Zr5Si3C (P63/mcm, hexagonal) was studied in DFT-r2SCAN, where its ρ_calc equals 5.89 g/cm3, its ΔE vs. competing phases equals 27 meV per atom, its cohesive energy of the solid equals 6.49 eV/atom and its density of states at the Fermi energy equals 0.57 per eV per atom.
ZnCN2 (I-4m2, tetragonal) was studied in r2SCAN+D4, where its ρ_calc equals 3.41 g/cm3.
Fe7BC2 (Cmc21, orthorhombic) was studied in DFT-PBE, where its formation energy from the elements equals 0.0 eV/atom.
Within r2SCAN+D4, Au(AsF6)F2 (P-1, triclinic) is found to have a mean atomic volume of 15 Å³/atom.